r2SCAN molecular dynamics predicts that the recoil ejection of Cl from the surface of chlorinated monoclinic HfO2(-111), with 2.3 terminal Cl and 6.9 bridging Cl per nm² (Cl knocked outward at 0° to the surface normal, no atom higher, 1 Cl-Hf bond to the substrate, 1.31 nm² supercell at 0 K) (remark: not checked against measurements; the fragment may still share charge with the slab where its flight was stopped; from the kinematics of one elastic head-on hit from behind, so not a sputtering threshold) has a lowest helium-ion bombardment energy capable of producing the threshold recoil of 14.2 eV, a lowest neon-ion bombardment energy capable of producing the threshold recoil of 5.60 eV, a lowest argon-ion bombardment energy capable of producing the threshold recoil of 5.20 eV, a lowest krypton-ion bombardment energy capable of producing the threshold recoil of 6.19 eV, a lowest xenon-ion bombardment energy capable of producing the threshold recoil of 7.73 eV and an electron energy E_e required to produce the threshold recoil in a head-on elastic collision of 77.7 keV.
r2SCAN + one-dimensional multiphonon theory with HSE06 coupling gives Rh incorporated on the Ga sublattice (Rh_{Ga}) in IGZO [P2/m] (ordered cation arrangement, net magnetization 1 μB (q = +1), 2 μB (q = 0)) (remark: such values missed their lab check badly, and real capture can be far faster) an electron capture cross-section σ_n at 300 K via direct multiphonon emission, defect charge q = +1 before capture of 1.9e-14 cm² and a direct multiphonon hole capture cross-section at 300 K, charge state 0 of 9e-17 cm².
vdW-DF2 gives AlMe2Cl adsorbed on bare β-Mo2N(001) (0.69 intact molecules per nm²) (remark: the surface is metastable, as it has a lower form) a shortest bond length between an Al atom of the adsorbate and an Mo atom of the surface of 2.83 Å.
r2SCAN+rVV10 gives the reaction Si-N + H2S → Si-SH + H-N of one molecule with one Si-N bond in amorphous phase of Si3N4 (representative scissile bond of 1.65 Å, attacked Si center 4-fold coordinated by N, departing N 2-fold by Si with a bond angle of 129°) (remark: this method missed its lab check on reaction energies; a learned potential made the glass; other bonds change too; the attacked bond doesn't fully break) a ΔG_rxn (25 °C, each gas at 1 bar) of 3.12 eV, a ΔG_rxn (400 °C, each gas at 1 bar) of 3.84 eV and a ΔG_rxn (900 °C, each gas at 1 bar) of 4.76 eV.
PBEsol predicts that the band of the torsion of OH bonded to Ga (mixed with the Ga-O stretch of OH bonded to Ga; torsion of OH2 bonded to Ga; the highest in wavenumber of 4 such; one mode per cell) on GaN(0001), with OH on three in four of the top Ga atoms and H2O on the rest (1.0 nm² cell) (remark: not checked against measurements; the slab has an unscreened polarization field) has an infrared band strength per cell for out-of-plane polarisation of 0.0 km/mol.
r2SCAN + transition-state theory with a kT/h prefactor gives a three-Ga-backed N dangling-bond trap near the Al2O3-on-GaN(0001) interface (1.1 Å into the GaN from interface 2, the N face, (000-1), of GaN against Al2O3, total charge +1, reaction: among the atoms of N-H + H on an anion, a step that breaks N-H, Al-O, Al-O, Al-O and O-H and forms N-H, Al-O, O-Al, Al-O and O-H) (remark: one path at one site in one model; a more direct path may be much lower; not checked against measurements) an order of magnitude, log10(k/s⁻¹), of the forward rate with zero-point vibrational energy correction at 125 °C of 3.9, an order of magnitude, log10(k/s⁻¹), of the forward rate with zero-point vibrational energy correction at 400 °C of 7.8, a log10 of the reverse-reaction rate per second with zero-point vibrational energy correction, 125 °C of 0.5 and a log10 of the reverse-reaction rate per second with zero-point vibrational energy correction, 400 °C of 5.8.
PBE0-D3(BJ)//ωB97X-D3(BJ) predicts that the reaction GeBr2I2(g) + e⁻ → GeBrI2⁺(g) + Br⁻(g) + e⁻ (remark: not checked against measurements) has a thermodynamic threshold (T = 0 K) of 7.45 eV.
transition-state theory on optB88-vdW//r2SCAN+rVV10 gives tricarbonyl(trimethylenemethane)ruthenium adsorbed on a full inhibitor layer of benzotriazole (bound by benzotriazole → C6H4N3* + ½ H2; 5.0 per nm²) on bare TiN(100) surface (lateral cell area 1.78 nm², under 10 Pa of gas) (remark: not checked against measurements; with estimated vibrations) a log10 of the equilibrium fractional coverage of the molecular (non-dissociated) precursor state at 250 °C, ignoring its reactions of -9.7.
HSE06 ΔSCF on r2SCAN+rVV10 geometries predicts that a C atom (bonded to 2 H, C and Al; C-C 1.53 Å, C-Al 1.98 Å) of intact adsorbed AlEt3 on (101) face of alpha-cristobalite SiO2 with 2.4 O-bound trimethylsilyl groups and 2.4 OH groups per square nanometre (areal coverage of 0.61 per square nanometer) (remark: not checked against measurements; one of several forms of this termination) has a ΔBE(C 1s) vs. C bonded to 2 H, C and Al in AlEt3(g) of -1.49 eV.
r2SCAN+rVV10 on rescaled r2SCAN geometries gives an interstitial F atom (F_{i}) in titanium disilicide [Fddd] (p(HF) = p(H2) = 1 bar, assuming no compound formation) (remark: not checked against measurements) a common logarithm of the equilibrium F-to-host atom ratio in solid solution at 100 °C of -38.7, a common logarithm of the equilibrium F-to-host atom ratio in solid solution at 400 °C of -23.4 and a common logarithm of the equilibrium F-to-host atom ratio in solid solution at 800 °C of -16.2.
scalar-relativistic ωB97M-V predicts that a neutral He atom interacting with a neutral Zn atom in vacuum (zero of energy at infinitely separated atoms, lowest electronic state obtained) (remark: not checked against measurements) has an interatomic potential at 0.25 Å of 791.7 eV, an interatomic potential at 0.3 Å of 511.7 eV, an interatomic potential at 0.35 Å of 346.2 eV, an interatomic potential at 0.4 Å of 244.1 eV, an interatomic potential at 0.45 Å of 178.4 eV and an interatomic potential at 0.5 Å of 134.1 eV.
LAK on r2SCAN geometries predicts that an O atom (bonded to 2 Ga and 1 Zn; 3.87 Å from the defect) at an O vacancy holding two H (charge +2; as one H on metal and a hydroxyl; the missing O was bonded to 2 Ga and 1 Zn; nearest metals Ga at 1.9 Å, Ga at 2.0 Å, Zn at 2.9 Å, Ga at 3.3 Å and Ga at 3.3 Å) in amorphous InGaZnO_x (In/Ga/Zn molar ratio 1/3/2) (remark: such values missed their lab check; a learned potential made the glass) has a ¹⁷O QCC (C_Q) of 3.75 MHz.
LAK + Landauer transport gives the CsCl-type NiAl(110) / 4 atomic planes of bcc W(110) / CsCl-type NiAl(110) junction (listed from the bottom up, matched at 4:6:4 surface cells, strained by up to 2.9%, each crystal's close-packed rows turned from the last one's by 16° then 16°) (remark: the same calculation in r2SCAN missed its lab check on sharp joins of pure metals; an idealized interface) a RA product of 2.65 fΩ m², an average electron reflection coefficient of 73.5 % and a Landauer–Büttiker conductance per unit area of 0.2769 ×10¹⁵ S/m².
HSE06 (relaxed in HSE06) predicts that a peroxide center from intrinsic hole trapping (q = +2) in amorphous indium-gallium-zinc oxide with a metal atom ratio of 1:1:2 (within a few Å of an O site at E_V, original bond distances 1.82 Å (Ga–O) and 1.90/2.03/2.22 Å (Zn–O)) (remark: a learned potential made the glass; not checked against measurements, and a related check on crystals missed; one site in one model; includes a lasting rearrangement of the glass) has a correlation energy U of -0.17 eV.
HSE06 ΔSCF predicts that a Si atom (bonded to 3 O at 1.62 to 1.63 Å and 1 Si at 2.50 Å; 1.3 Å from the defect's centre; 4.0 Å into the amorphous SiO2 from the interface) at an O vacancy (charge 0; 3.0 Å into the amorphous SiO2 from the interface) in a stack of a-SiO2/a-InGaZnO4 stack (remark: atoms' shifts narrowly missed their lab check; one small model of the interface; the frozen core made Si's shifts 12% too large in test molecules) has a ΔE_B(Si 2p) relative to the same atom in the defect-free system of -0.75 eV.
ωB97M-V//ωB97X-D3(BJ) gives the gas-phase dissociative electron attachment e⁻ + Ta(OEt)2 → Ta(OEt) + OEt⁻ (remark: not checked against measurements; a ground state's spin is unsure) a thermodynamic threshold (T = 0 K) of 3.84 eV.
HSE06 on r2SCAN geometries predicts that a Zn atom (neighbours O at 1.87, 1.92 and 2.00 Å; nearest metal In at 2.81 Å; 2.88 Å from the defect) at an O vacancy holding one H (charge 0; as H on metal; the missing O was bonded to 2 In and 1 Zn; nearest metals In at 2.3 Å, Zn at 2.5 Å, Zn at 2.6 Å, In at 2.7 Å and In at 2.8 Å) in amorphous indium zinc oxide with an atomic In:Zn ratio of 1:5 (remark: not checked against measurements; a learned potential made the glass; the structure isn't a minimum in HSE06; the isotropic part lacks core polarization; this form is never the stable one in HSE06) has an isotropic value of the ⁶⁷Zn hyperfine A tensor of 139 MHz, a smallest-magnitude principal component of the zinc-67 hyperfine interaction of 126 MHz, a ⁶⁷Zn HFC tensor principal value of intermediate magnitude of 131 MHz and a ⁶⁷Zn hyperfine coupling A_zz (largest-magnitude principal value) of 160 MHz.
RPBE on r2SCAN geometries predicts that Co incorporated on the N sublattice (Co_{N}) in tantalum mononitride [P-6m2] (chemical potentials bounded by the elemental phases or spontaneous vacancy formation, competing compounds not considered) (remark: not checked against measurements) has an E_sol(Co), Ta-rich, μ_Co = E_bulk(Co) of 5.32 eV and an E_sol(Co), N-rich, μ_Co = E_bulk(Co) of 7.21 eV.
CCSD(T)//PBE0-D3(BJ) predicts that the gas-phase reaction Zr(NMe2)4(OH2) → Zr(NMe2)4 + H2O (remark: not checked against measurements) has a reaction enthalpy for bond cleavage at 298 K of 30.3 kJ mol⁻¹.
r2SCAN ΔSCF on r2SCAN+rVV10 geometries predicts that an N atom (bonded to H and 2 C, and to Mo of the surface; donating an H bond to O) of intact adsorbed HNMe2 on Mo(110)-(2×1) with 0.5 ML of O in threefold hollow sites (areal coverage of 0.89 per square nanometer) (remark: not checked against measurements) has a core-level N 1s binding-energy shift (relative to N bonded to H and 2 C in gaseous HNMe2, after adding the adsorbate-free surface's work function) of 0.17 eV, an initial-state part of the N 1s shift (relative to N bonded to H and 2 C in gaseous HNMe2, after adding the adsorbate-free surface's work function) of 3.02 eV and a final-state (screening) part of the N 1s shift (relative to N bonded to H and 2 C in gaseous HNMe2, after adding the adsorbate-free surface's work function) of -2.85 eV.
a mean-field microkinetic model on optB88-vdW//rev-vdW-DF2 (worse than guessing on published processes) gives Ru grown on Ru(10-15) by thermal ALD from alternating Ru(C6H6)(chd) and H2O pulses (doses: 10 Pa for 2 s then 100 Pa for 10 s, with 5 s purges, chd: 1,3-cyclohexadiene) (remark: this model missed its lab check; every site acts as a step edge in the model; the precursor already loosens a ligand as it lands; the model has no sink for the precursor's carbon, so any that stays limits growth; no growth of Ru, with solid RuO2 favoured; that may be false, as this functional puts deposition too far uphill) a net Ru deposition per ALD cycle at 100 °C of 0.00 atoms/nm² and a net Ru deposition per ALD cycle at 200 °C of 0.00 atoms/nm².
PBEsol with a finer k-mesh on r2SCAN+rVV10 geometries predicts that (001)-oriented o-HfO2 (Pca2_1) between two shorted SrVO3(001) electrodes terminated by VO2 planes (8 cation planes thick, cubic perovskite SrVO3 strained to fit the film, abrupt single-domain model, polarization counted from cubic fluorite) (remark: the same calculation in HSE06 missed its lab check; the electrode is strained by up to 7.2%; an electrode reconstructed; sensitive to spin) has an E_C − E_F at the interface that the polarisation points away from of 2.21 eV, an electron SBH at the interface on the head side of the polarization vector of 2.78 eV, a hole SBH at the interface on the tail side of the polarization vector of 2.21 eV and a Φ_p (P pointing toward the interface) of 1.64 eV.
scalar-relativistic CCSD(T) predicts that an isolated pair of neutral Ni and Rb atoms (lowest electronic state found, spin-unrestricted) (remark: unlike r2SCAN's) has a N_α − N_β at R = 0.4 Å of 1.
PBEsol (partly with r2SCAN force constants) + T-matrix and Boltzmann transport gives Mo incorporated on the Si sublattice (Mo_{Si}) in 4H-silicon carbide (4H phase, silicon k position, q = +2, 1×10²⁶ defects/m³, no scattering by free electrons or holes) (remark: the same calculation in r2SCAN missed its lab check on dopants that give free carriers; from a small supercell, whose images affect the defect strongly) a mean phonon-defect scattering rate at 2 THz (mass perturbation only) of 0.59 ns⁻¹, a mean phonon-defect scattering rate at 3 THz (mass perturbation only) of 4.2 ns⁻¹, a mean phonon-defect scattering rate at 4 THz (mass perturbation only) of 25 ns⁻¹, a mean phonon-defect scattering rate at 6 THz (mass perturbation only) of 300 ns⁻¹, a mean phonon-defect scattering rate at 8 THz (mass perturbation only) of 75 ns⁻¹ and a mean phonon-defect scattering rate at 12 THz (mass perturbation only) of 59 ns⁻¹.